Simulation summary

[HISS] H interstitial defect near the HfO2–GaAs(110) interface, 1.9 Å into the GaAs from interface 2, the lower (110) face of GaAs against HfO2, bonded to 1 As + 1 Ga at charge +1, bonded to 1 Ga at charge -1 (remark: one site in one model; a metastable level in HSE06; its depth differs with its charge; the same calculation in HSE06 missed its lab check): E_t − E_v (+1/0), GaAs = 1.25 eV
[TASK] As vacancy close to the interface between Al2O3 and the As-terminated GaAs(001) surface, 9.4 Å into the GaAs from interface 1, the upper As-terminated (001) face of GaAs against Al2O3, at a site bonded to 4 Ga (remark: one site in one model; the defect moves or rebonds away from this site; not converged with the cell's size; the same calculation in HSE06 missed its lab check): E_t − E_v (-1/-3), GaAs = 1.02 eV